crystal, symmetry, system, functional, remark, result
HfSiO4, I41/amd, Al on Hf's site, r2SCAN meta-GGA, -, Bader charge of the Al atom in charge state +1 2.62 e; Bader charge of the Al atom in charge state -1 2.62 e
"initially bare wurtzite ZnO(10-10), after adsorbing 8.9 HBr per nm²", -, "removal of one surface atom as ZnBr2(g), 1.34 nm² cell", rev-vdW-DF2//r2SCAN+rVV10, "not checked against measurements; a rebuilt layer, which a real surface needn't reach; an upper bound", "E_rem, lowest value among the sites found, any ligands sourced from the surface 1.98 eV"
FE Hf0.5Zr0.5O2(111) (Pca2_1) between (111)-oriented rhodium plates with no voltage across them, -, "6 cation planes thick, ordered alloy, fcc Rh strained to fit the film, abrupt single-domain model, polarization counted from cubic fluorite, polarized from bottom to top, with one O vacancy just under cation plane 3 from the bottom (by its place in the cubic fluorite), on a site that is fourfold in the bulk, one per 45 Å², neutral cell, planes counted from the interface that the polarization points away from", r2SCAN+rVV10, not checked against measurements, average cation charge from Bader analysis in cation layer 1 2.58 e; average cation charge from Bader analysis in cation layer 2 2.64 e; average cation charge from Bader analysis in cation layer 3 2.48 e; average cation charge from Bader analysis in cation layer 4 2.67 e; average cation charge from Bader analysis in cation layer 5 2.67 e; average cation charge from Bader analysis in cation layer 6 2.53 e
N2 adsorbate on the Co/Si-terminated CoSi(100) facet, -, -, detailed balance with unit sticking on optB88-vdW//rev-vdW-DF2, the same calculation in rev-vdW-DF2 missed its lab check on binding energies, common logarithm of the desorption rate coefficient k_des in s⁻¹ at 200 °C 5.6; common logarithm of the desorption rate coefficient k_des in s⁻¹ at 300 °C 7.2; common logarithm of the desorption rate coefficient k_des in s⁻¹ at 400 °C 8.4
pair of neutral Fe and I atoms in vacuum, -, "lowest electronic state found, spin-unrestricted", scalar-relativistic r2SCAN, -, number of excess majority-spin electrons at a distance of 1.3 Å 3; number of excess majority-spin electrons at a distance of 1.4 Å 3; number of excess majority-spin electrons at a distance of 1.5 Å 3; number of excess majority-spin electrons at a distance of 1.6 Å 3; number of excess majority-spin electrons at a distance of 1.8 Å 3; number of excess majority-spin electrons at a distance of 2 Å 3
gallium(III) arsenide (GaAs), -, "point defect Zn_Ga, charge -1, no free-carrier scattering, 1e20 defects/cm³", PBEsol (partly with r2SCAN force constants) + T-matrix and Boltzmann transport, the same calculation in r2SCAN missed its lab check on dopants that give free carriers; the defect's scattering is probably a little low; the change in the bonds probably reaches beyond the atoms calculated, mean phonon-defect scattering rate τ⁻¹ at a frequency of 0.5 THz 0.0037 ns⁻¹; mean phonon-defect scattering rate τ⁻¹ at a frequency of 1 THz 0.076 ns⁻¹; mean phonon-defect scattering rate τ⁻¹ at a frequency of 1.5 THz 1.0 ns⁻¹; mean phonon-defect scattering rate τ⁻¹ at a frequency of 2 THz 7.3 ns⁻¹; mean phonon-defect scattering rate τ⁻¹ at a frequency of 3 THz 15 ns⁻¹; mean phonon-defect scattering rate τ⁻¹ at a frequency of 4 THz 0.58 ns⁻¹
wz-GaN:Sc (33.3 at.% of cations) with Sc in unbroken [0001] columns, -, "stress-free, Ga32Sc16N48 cell", GGA-PBEsol, not checked against measurements, clamped static relative permittivity perpendicular to the c axis 11.29; ε33^S (static) 13.40
low-density a-InGaZnO4 model with ρ = 5.24 g·cm⁻³, -, "Zn atom (bonded to 4 O at 1.88 to 1.99 Å), defect-free, quenched sample 1", HSE06 on r2SCAN geometries, such values missed their lab check; a learned potential made the glass, C_Q(⁶⁷Zn) -23.1 MHz
non-crystalline In–Ga–Zn oxide with [In]:[Ga]:[Zn] = 2:1:1, -, "O atom (bonded to 2 In and 2 Zn; to 1 In and 3 Zn without the defect; 3.72 Å from the defect) at an O vacancy holding one H (charge +1; as H on metal; the missing O was bonded to 1 In, 1 Ga and 1 Zn; nearest metals Zn at 1.7 Å, In at 2.1 Å, Ga at 2.5 Å, Ga at 3.0 Å and Zn at 3.6 Å)", r2SCAN meta-GGA, such values missed their lab check; a learned potential made the glass; includes a lasting rearrangement of the glass, ¹⁷O quadrupolar coupling constant C_Q 1.54 MHz; electric-field-gradient (EFG) asymmetry η 0.49
the aqueous cleavage of the Si-N bond of SiH(OH)2-NHSiH3 (a cluster model of silicon nitride) by HF with H3O⁺, -, "3 further explicit waters, etchant at 1 mol/L, its parts already together, associative path", ωB97M-V/SMD//B3LYP-D4, this method missed its lab check, "ΔE_elec of the reactant complex vs. separated reactants -55.5 kJ/mol; electronic energy of the first transition state (Si–F bond formation with hydrogen transfer) with respect to the isolated reactants -47.5 kJ/mol; electronic energy of the adduct intermediate relative to the separated reactants -109.2 kJ/mol; relative electronic energy of TS2 (Si-N scission, separated reactants as zero) -89.5 kJ/mol; E_elec(PC) rel. to isolated reactants -141.2 kJ/mol"
gas-phase dissociative electron attachment e⁻ + AsH2(SMe) → AsH2⁻ + SMe, -, -, ωB97M-V//ωB97X-D3(BJ), not checked against measurements, thermodynamic threshold (T = 0 K) 1.24 eV
Zn-alloyed SrTiO3 perovskite with 1 Zn on the Sr sublattice per 4 formula units, -, "stress-free, space group Pm, pseudocubic axes a ≤ b ≤ c", DFT-LDA, "not checked against measurements; the cell is polar, so this may be a frozen ferroelectric's response; omits the quantum motion that keeps real SrTiO3 non-polar; includes local shifts around the defects", formal-charge ionic polarization 39.2 μC/cm2
protolytic ligand substitution of PtCl2(CO)2(g) with CH3CH(CH3)OH(g) that produces Pt(CH3CH(CH3)O)Cl(CO)2(g) and releases HCl(g), -, -, PBE0-D3(BJ)//ωB97X-D3(BJ), the same calculation in ωB97M-V missed its lab check on activation energies, H(TS) − ΣH(isolated starting reactants) at 298 K for step 2 of 2 on the singlet path 74.0 kJ/mol
the aqueous equilibrium [Co(H2O)6]²⁺ + C10H12N2O8⁴⁻ ⇌ [Co(C10H12N2O8)(H2O)]²⁻ + 5 H2O, -, "ligand, in any protonation state: ethylenediaminetetraacetate", PBE0-D3(BJ)/SMD//B3LYP-D4 with no outer waters, the same calculation in ωB97M-V/SMD missed its lab check; the method's mean absolute error on like measurements is 8.8 log units, log10 of the complex formation constant at 25 °C 43.4
polar orthorhombic (Pca21) Hf0.5Zr0.5O2 with Ni on 6.25% of the cation sites and compensating vacancies on 3.12% of the O sites, -, "stress-free, one quasi-random Hf15Zr15Ni2O62 cell, single domain, axis 1 the long one and 3 along the polarization as counted from fluorite", r2SCAN+rVV10, not checked against measurements, "piezo coefficient d33 -1.1 pm/V; piezo coefficient d31 -0.7 pm/V; piezo coefficient d32 -2.5 pm/V; piezo coefficient d15 -0.5 pm/V; piezo coefficient d24 9.1 pm/V; effective thin-film piezoelectric constant d33,f, clamped in plane, along c -2.15 pm/V"
C–O bond scission in CO* to give C* + O* on Ru(10-15) at a precoverage of 14.8 O nm⁻², -, 1.35 nm² cell, r2SCAN+rVV10//rev-vdW-DF2, "the same calculation in rev-vdW-DF2 missed its lab check on clean surfaces' barriers; the barrier may be too high, as the path starts above the reactants' lowest state; the surface itself rearranges; the layer rearranges into a higher form than its reference, and a lower one may exist; the search may have missed a lower arrangement of the layer", "barrier height from the adsorbed reactant to the transition state 3.49 eV; transition-state level on the energy profile, with the gas-phase reactant as zero 2.01 eV; transition-state energy relative to that on the clean surface, both referenced to the gas phase 3.47 eV"